Task: estimate the r2SCAN result for the (001) surface of KErW2O8 in C2/c (ending in O over O, O and O).
Answer: γ_surf 0.77 J/m^2

Task: estimate the r2SCAN result for Cu1 Sn3 Zr5(10-11) in No. 193 (a half layer of Zr2Cu termination above Sn, Zr, ZrSn, Zr, Sn, Zr2Cu and Sn).
Answer: γ_surf 1.72 J/m^2

Q: What does r2SCAN give for the (100) surface of K2NiF4-type Rb2MgF4 in I4/mmm (ending in Rb2MgF4 over Rb2MgF4)?
A: The γ_surf is 0.46 J/m^2.

Q: What does r2SCAN give for Ir1 Mg3 Pd2 Y3(10-10) in No. 189 (Y termination above Pd)?
A: The γ_surf is 1.17 J/m^2.

Q: What does r2SCAN give for Au2 Si2 Th1(1 0 3) in No. 139 (Au termination above Si)?
A: The γ_surf is 0.82 J/m^2.

Q: What does r2SCAN+rVV10 give for Cd3 Sb3 Tl2(1 0 0) in No. 12 (TlSb termination above Tl)?
A: The γ_surf is 0.42 J/m^2.

Q: What does r2SCAN give for Al1 Ge1 Sc1(1 3 0) in No. 63 (Ge termination above Sc)?
A: The γ_surf is 0.95 J/m^2.

Task: estimate the r2SCAN+U result for B5 Nd1 Ni1 O10(1 0 -2) in No. 14 (O termination above Nd).
Answer: γ_surf 0.97 J/m^2

Q: What does r2SCAN give for P2 S8 Zn3(1 0 0) in No. 118 (a half layer of P2S4 termination above 2 S)?
A: The γ_surf is 0.48 J/m^2.

Q: What does r2SCAN give for F3 Ir1(10-10) in No. 167 (F3 Ir1 termination above F3 Ir1)?
A: The γ_surf is 1.62 J/m^2.

Task: estimate the r2SCAN result for C1 S2 Y4(0 1 0) in No. 65 (a half layer of Y2C termination above Y).
Answer: γ_surf 1.15 J/m^2

Q: What does r2SCAN give for Cu1 S2 Sm1(0 1 0) in No. 14 (Sm termination above S)?
A: The γ_surf is 0.95 J/m^2.